DFT results

Na2BrCl in P4/mmm by PBE0@PBE → calculated smallest direct gap 6.599 eV
Ag-Cu-Sn compound AgCuSn in I4/mmm, #139 by PET-MAD-S 1.6 (machine-learned potential) (remark: without LO-TO splitting) → maximum zone-center phonon frequency (no LO-TO splitting) 170 cm-1